First-principles data

DFT (PBEsol) gives rock-salt strontium sulfide (Fm-3m) a crystal density of 3.722 g cm⁻³, an average nearest-neighbor distance ⟨d_NN⟩ of 2.989 Å, a lattice constant a of 5.978 Å and a mean distance between the sulfur site and the 6 closest atoms of 2.989 Å. As measured, it has a density of 3.643 g/cm³ and a = 6.024 Å (rock-salt (B1)). DFT (PBE) predicts that Ru2Co2NiSi10 (R3m) (under uniaxial strain of +0.75% in the [0001] direction) has a density of electronic states g(E) within roughly 0.4 eV on either side of the Fermi level of 0.353 states/eV per atom, a strain-induced change in total energy of 0.524 meV/atom and an applied uniaxial stress (σ > 0 for tension) of 1.686 GPa.